Q: What does PET-OMAD-S+D3(BJ) (machine-learned potential) give for zircon-type LuVO4 (I41/amd)?
A: The highest phonon frequency at q = 0 for the cell used in the calculation is 869.5 1/cm.

Task: estimate the MACE-MPA-0 (machine-learned potential) result for ZrAgZnIn intermetallic (Cmm2).
Answer: highest phonon frequency at q = 0 for the cell used in the calculation 160.8 1/cm

Task: estimate the MACE-MPA-0 (machine-learned potential) result for Sc2NiIr (Cmmm).
Answer: highest phonon frequency at q = 0 for the cell used in the calculation 253.8 1/cm

Task: estimate the HSE result for Cd4Zn2Se2TeS3 (P1).
Answer: highest phonon frequency at q = 0 for the cell used in the calculation 300.3 1/cm and ΔE_mix vs. Cmc21 Cd2ZnSeTe2 and Cmc21 Cd2ZnSeS2 11.62 meV/atom

Q: What does GGA-PBEsol give for ordered CdTe0.5Se0.5 (P-4m2)?
A: The highest phonon frequency at q = 0 for the cell used in the calculation is 173.3 1/cm and the ΔE_mix vs. F-43m CdTe and F-43m CdSe is 13.54 meV/atom.

Task: estimate the PET-OMat-S (machine-learned potential) result for CoFe3Cu (P2/m).
Answer: highest phonon frequency at q = 0 for the cell used in the calculation 296.0 1/cm and ΔE_mix vs. R-3m CoCu4 and R-3m CoFe4 18.23 meV/atom

Q: What does HSE give for NiPd3In8 intermetallic (Pm-3m)?
A: The highest phonon frequency at q = 0 for the cell used in the calculation is 176.5 1/cm and the ΔE_mix vs. Fm-3m PdIn2 and Fm-3m NiIn2 is 2.389 meV/atom.

Q: What does r²SCAN give for HgCdSTe (P3m1)?
A: The highest phonon frequency at q = 0 for the cell used in the calculation is 242.2 1/cm.

Task: estimate the GGA-PBEsol result for BaSiCl5F (I4mm).
Answer: highest phonon frequency at q = 0 for the cell used in the calculation 632.9 1/cm

Task: estimate the HSE result for MgHgSiGeAs4 (I-4).
Answer: highest phonon frequency at q = 0 for the cell used in the calculation 387.9 1/cm and ΔE_mix vs. I-4 MgHgSi2As4 and I-4 MgHgGe2As4 -0.119 meV/atom

Task: estimate the HSE result for CsAuZnTeSe (C2/m).
Answer: highest phonon frequency at q = 0 for the cell used in the calculation 224.8 1/cm and ΔE_mix vs. Cmme CsAuZnSe2 and Cmme CsAuZnTe2 4.539 meV/atom

Q: What does MACE-MPA-0 (machine-learned potential) give for Y4RuNi intermetallic (I422)?
A: The highest phonon frequency at q = 0 for the cell used in the calculation is 175.4 1/cm.

Task: estimate the HISS result for beta-MoO3 (P2_1/c).
Answer: highest phonon frequency at q = 0 for the cell used in the calculation 1118 1/cm

Q: What does PET-OMAD-S (machine-learned potential) give for HgSnBi2 intermetallic (I-42d)?
A: The highest phonon frequency at q = 0 for the cell used in the calculation is 140.8 1/cm.

Task: estimate the MACE-MPA-0 (machine-learned potential) result for ScZrP2 (scandium zirconium phosphide) (C2/m).
Answer: highest phonon frequency at q = 0 for the cell used in the calculation 346.6 1/cm

Q: What does HSE give for BaSrZnAsSb (Pm)?
A: The highest phonon frequency at q = 0 for the cell used in the calculation is 254.6 1/cm and the ΔE_mix vs. P21/m Ba2ZnAsSb and P21/m Sr2ZnAsSb is 3.907 meV/atom.